DFT results

r2SCAN meta-GGA run on Al₅Rh₂ in P6₃/mmc, W_{Rh} center (12-fold site), substitution level 1/8 finished: density of states within about 0.4 eV of the Fermi energy = 0.289 states/eV per atom
r2SCAN meta-GGA run on Ni₁₆AuPd₃V₄ in P-43m finished: cell volume per atom = 11.7 Å3/atom
HISS run on Cu₃Pt₂ in P4₂/m, (001) surface, 7.6 Å thick layer finished: calculated band-gap energy = 0.00 eV
HSE06 hybrid DFT run on PtBa₂ in R-3m, (11-20) surface, 6.8 Å thick layer finished: work function = 2.32 eV
CAM-B3LYP run on Mn₃Nb₆O₁₁ in P-3m1, neutral V_{O} center (next to 4 Nb), 40 atoms per supercell (remark: not the ground state) finished: calculated largest gap near EF = 3.451 eV, calculated energy gap between occupied and unoccupied states = 3.451 eV, total magnetic moment per cell = 30 μB, largest local spin magnetic moment μ_spin = 4.400 μB
DFT (PBEsol) run on NbVO₄ in P2/c finished: density of states within about 0.4 eV of the Fermi energy = 0.478 states/eV per atom, electron spin polarization in an energy window around EF = 94.68 %, largest local spin magnetic moment μ_spin = 1.435 μB
OFR2 run on Os₄Mo₄V₃Ta₅ in P-43m (remark: doubtful: it includes the strain energy of another functional's geometry) finished: ΔHf = -0.34 eV/atom
r2SCAN meta-GGA run on Sc6InAl5 in Immm, neutral Sc vacancy (next to 6 Al, 2 In and 6 Sc), 24-atom cell, from the pure elements finished: ΔEf = 1.04 eV
SevenNet-0 (machine-learned potential) run on TaIr3 in R-3m, (0001) surface, 11.1 Å film finished: specific surface energy = 1.87 J m⁻²
r²SCAN+rVV10 run on HfZr3Ti4N4 in Pm finished: density of states within about 0.4 eV of the Fermi energy = 0.473 states/eV per atom
MACE-MPA-0 (machine-learned potential) run on Pb₃S₂Br₂ in C2/m finished: lowest ω_opt(Γ) (< 0 if imaginary) = 23.49 cm-1
DFT-LDA run on Ca₅Ge₃O in Fmmm, Si_{Ge} center (8-fold site), substitution level 1/12 finished: density of states within about 0.4 eV of the Fermi energy = 0.543 states/eV per atom
MACE-MPA-0 (machine-learned potential) run on Hf2In5 in P4/mbm finished: cell volume per atom = 23.7 Å3/atom
HSE12s run on CuTa₅ in C2/m, (110) surface, 6.4 Å thick layer finished: calculated band-gap energy = 0.00 eV
r²SCAN+D3(BJ) run on SnYSe₂O in P4/nmm, neutral V_{Se} center (4-fold site), 30 atoms per supercell finished: density of states within about 0.4 eV of the Fermi energy = 0.145 states/eV per atom
HSE06 hybrid DFT run on TiNbCo4Al2 in P-4m2, Ta substituting for Ti, 1 in 4 finished: density of states within about 0.4 eV of the Fermi energy = 0.573 states/eV per atom
DFT (PBEsol) run on Hf₄SiC₂ in P2₁/m, B_{C} center, substitution level 1/8 finished: ΔE_sub = 0.96 eV
r²SCAN+rVV10 run on chromium selenide bromide in Pmmn finished: cell volume per atom = 23.6 Å3/atom
HISS run on Fe2PdAl2B2 in Cmmm, (100) surface, 5.8 Å film (remark: doubtful: it includes the strain energy of another functional's geometry) finished: specific surface energy = 2.35 J m⁻²
MS1 run on Ca2AgIn in Pmma, (001) surface, 10.5 Å film (remark: doubtful: it includes the strain energy of another functional's geometry) finished: specific surface energy = 0.71 J m⁻²
HSE03 run on AgCd2GaSe4 in Cm, (010) surface, 6.3 Å film finished: conduction band minimum below the vacuum level = 3.89 eV
HSE06 hybrid DFT run on Hf2S3 in R-3, (11-20) surface, 12.1 Å film (remark: doubtful: it includes the strain energy of another functional's geometry) finished: specific surface energy = 0.80 J m⁻²
HSE06 hybrid DFT run on Al₃PtRu₄Ti₂ in R3m, (11-20) surface, 4.3 Å thick layer (remark: doubtful: it includes the strain energy of another functional's geometry) finished: specific surface energy = 2.63 J m⁻²
DFT-LDA run on Cu₂NiSi in I-4m2, (100) surface, 9.0 Å thick layer finished: work function = 4.96 eV
TASK run on TaMoS2Se2 in P3m1, P substituting for Se (site 1 of 4), 1 in 12 finished: density of states within about 0.4 eV of the Fermi energy = 0.422 states/eV per atom
N12 run on NbTiO₄ in Pmma (remark: doubtful: it includes the strain energy of another functional's geometry) finished: ΔHf = -2.70 eV/atom
DFT (PBEsol) run on In₆As₅Sb in P-1, S_{As} center (site 2 of 3), substitution level 1/10 finished: density of states within about 0.4 eV of the Fermi energy = 0.431 states/eV per atom
r²SCAN+rVV10 run on Al₃GaInP₅ in Cm, neutral Inᵢ center, pure-element reservoirs, 30-atom supercell (remark: doubtful: it includes the strain energy of another functional's geometry) finished: ΔEf = 4.72 eV
vdW-DF-cx run on betaII-dilithium manganese silicate, Bi_{Mn} center, substitution level 1/4 finished: total magnetic moment per cell = 16 μB, largest local spin magnetic moment μ_spin = 4.468 μB
MVS run on Zn₂HgCdMg₂Te₆ in C2 finished: orientationally averaged effective hole mass (harmonic average) = 0.391 m_e
r2SCAN meta-GGA run on V₂Zr₄C₃N₃ in P3m1, Co_{V} center (next to 6 N), substitution level 1/6 finished: unit-cell edge length a = 3.218 Å, lattice parameter c = 15.31 Å, doped-site bond distance d_avg, averaged over the 6 nearest neighbours = 2.223 Å, relative change in volume per atom = -0.173 %
r2SCAN meta-GGA run on Al₆PSb₅ in Pmm2 finished: average electron effective mass = 0.27 m_e